Calculated properties

the study of a defect in HSE06 (with r²SCAN's lattice and size correction) predicts that the carbon interstitial (C_i) in Hg2MoO3(SeO3) (Pbcm) has a donor level below the CBM (HSE06) of 0.51 eV and a depth of the deepest CTL from the closest band edge (HSE06 hybrid functional) of 1.09 eV.
a hydrogen-like model (on r²SCAN+rVV10's band mass) predicts that Sn on In's site in In3AlAs4 (P-43m) (remark: a hydrogen-like estimate) has a donor level below the CBM (HSE06) of 0.01 eV and a depth of the deepest CTL from the closest band edge (HSE06 hybrid functional) of 0.01 eV.
the study of a defect in HSE06 (with r²SCAN's lattice and size correction) predicts that an indium-on-strontium substitution (In_Sr) in SrGe(PO4)2 (C2/c) has a donor level below the CBM (HSE06) of 3.51 eV, a defect acceptor ionization energy EA − EV calculated with HSE06 of 3.44 eV and a depth of the deepest CTL from the closest band edge (HSE06 hybrid functional) of 3.12 eV.
the study of a defect in HSE06 (with r²SCAN's lattice and size correction) gives a scandium-on-strontium substitution (Sc_Sr) in SrAl2S4 (Fddd) a donor level below the CBM (HSE06) of 2.12 eV, a defect acceptor ionization energy EA − EV calculated with HSE06 of 4.51 eV and a depth of the deepest CTL from the closest band edge (HSE06 hybrid functional) of 2.12 eV.
the study of a defect in HSE06 (with r²SCAN's lattice and size correction) gives an arsenic-on-aluminum substitution (As_Al) in ZnAl2GeN4 (I-42m) a donor level below the CBM (HSE06) of 1.14 eV and a depth of the deepest CTL from the closest band edge (HSE06 hybrid functional) of 1.14 eV.
a hydrogen-like model (on r²SCAN's band mass) predicts that a substitutional phosphorus impurity (P_Si) in Si (remark: a hydrogen-like estimate) has a donor level below the CBM (HSE06) of 0.03 eV and a depth of the deepest CTL from the closest band edge (HSE06 hybrid functional) of 0.03 eV.
the study of a defect in HSE06 (with r²SCAN's lattice and size correction) gives the hydrogen interstitial (H_i) in Ba3Sn2P4 (P2_1/c) a donor level below the CBM (HSE06) of 0.23 eV, a defect acceptor ionization energy EA − EV calculated with HSE06 of 1.15 eV, a depth of the deepest CTL from the closest band edge (HSE06 hybrid functional) of 0.23 eV and a HSE06 formation energy of H_i⁺ at the VBM (H2 gas reference) of 0.02 eV.
the study of a defect in HSE06 (with r²SCAN's lattice and size correction) gives a germanium-on-bismuth substitution (Ge_Bi) in Bi2O3 (P-42_1c) a donor level below the CBM (HSE06) of 0.19 eV, a defect acceptor ionization energy EA − EV calculated with HSE06 of 2.56 eV and a depth of the deepest CTL from the closest band edge (HSE06 hybrid functional) of 0.19 eV.